Formula	Symmetry	Method	Result
rhombohedral Cu<sub>3</sub>InCr<sub>8</sub>S<sub>16</sub>	R3m, #160	DFT-r2SCAN	average Bader charge of Cu 0.64 e; average Bader charge of In 1.37 e; average Bader charge of Cr 1.40 e; average Bader charge of S -0.91 e
tetragonal TiPd<sub>3</sub>Al<sub>2</sub>	P4/mmm, #123	DFT-r2SCAN	ρλ along the worst axis 22.9 ×10⁻¹⁶ Ω m²